First-principles data

Crystal & Space group & System & Method & Remark & Result \\
\hline
Ni2Sc2O7 & #227 & oxygen vacancy defect (VO), site 48f at 0.34 0.12 0.12 & hybrid DFT (HSE06) & - & transition level above valence band (+2/0) 0.57 eV; transition level below conduction band (+2/0) 1.44 eV \\
(10-10)-oriented NiTa3S6 surface & #182 & terminated by NiTa2S4 over Ta2S4 & DFT (r2SCAN) & - & tensile surface stress averaged over directions -0.1 N/m \\
(110)-oriented K3BAs2 surface & #15 & terminated by KAs over K & r2SCAN+rVV10 & - & outer atoms move out from slab middle (K) 0.07 Å; outer atoms move out from slab middle (As) -0.21 Å \\
SrGeO3 & P-1 & (011) surface, ending in Sr (out of SrO2) over O, 2 O (out of GeO3), O, SrGe, GeO (out of GeO3), O, Sr, 2 O (out of SrO2) and Ge2O2 & DFT (r2SCAN) & - & computed gap at face 3.98 eV \\
LiMg2RuH7 & #194 & ruthenium self-interstitial (Ru_i), in equilibrium with the phases into which the crystal would decompose & r2SCAN with HSE06 band edges & - & formation energy with Fermi level at valence band top (charge -3) 14.79 eV; formation energy with Fermi level at valence band top (charge -4) 18.88 eV \\
NaAgZnF4 & #74 & fluorine vacancy defect (VF), site 8i at 0.23 0.25 0.04 & DD-RSH-CAM & - & transition level above valence band (+1/-1) 6.14 eV; transition level below conduction band (+1/-1) 1.29 eV \\
(110)-oriented PtAsP surface & #198 & terminated by As over Pt2AsP, from the bulk band edges & DFT (r2SCAN) & - & ionization energy 5.20 eV \\
Rb3Tl2I5 & C2/m & I vacancy, site 2c at 0 0 0.5 & r2SCAN+rVV10 with HSE06 band edges & - & transition level above valence band (+1/0) 2.72 eV; transition level below conduction band (+1/0) 1.08 eV; transition level above valence band (0/-1) 3.19 eV; transition level below conduction band (0/-1) 0.61 eV \\
TaOI2 & C2/m & N on O's site & r2SCAN+rVV10 with HSE06 band edges & - & emission width at 300 K (electron capture at charge 0) 0.39 eV \\
(20-1)-oriented Cu2CdSnSeS3 surface & #8 & terminated by Cu2SeS over CdSnS2, from the bulk band edges & DFT (r2SCAN) & - & electron affinity 5.42 eV \\
Al1.875Y0.125O3 & #167 & disordered solid solution & DFT (r2SCAN) & - & energy of formation -3.29 eV/atom \\
(31-1)-oriented SrCaN2 surface & #12 & terminated by Ca over Sr2N4, from the bulk band edges & hybrid DFT (HSE06) & - & electron affinity 1.75 eV \\
InGaZnO4 & #10 & interstitial aluminum (Al_i) diffusion, ordered crystalline, q = +3 & DFT (r2SCAN) & r2SCAN's barrier changed by +0.46 eV from the smaller supercell to the larger, so it may not be converged in the cell's size; In r2SCAN a form with the displaced host atom further from the guest, or the host further rearranged, lies up to 0.2 eV below the lowest compact form & migration barrier (along [0 1 0]) 1.64 eV; upper bound on the migration barrier (within the (0 0 1) plane) 2.15 eV; upper bound on the migration barrier (in all three dimensions) 2.67 eV \\
α-Al2O3 & #167 & carbon-zirconium pair (CAl–ZrAl) & hybrid DFT (HSE06) & C_Al–Zr_Al(0) has rearranged away from the named sites & transition level above valence band (+2/0) 4.20 eV; transition level below conduction band (+2/0) 3.90 eV \\
SrSnS3 & #62 & sulfur-on-tin antisite (SSn) & hybrid DFT (HSE06) & further charges may be stable & transition level above valence band (+2/0) 1.15 eV; transition level below conduction band (+2/0) 0.45 eV \\
InAs & - & zirconium substituting for indium (ZrIn), in the growth that favours it most & r2SCAN+rVV10 with HSE06 band edges & further charges may be stable & formation energy with Fermi level at valence band top (charge +1) 1.16 eV; formation energy with Fermi level at valence band top (charge 0) 1.58 eV \\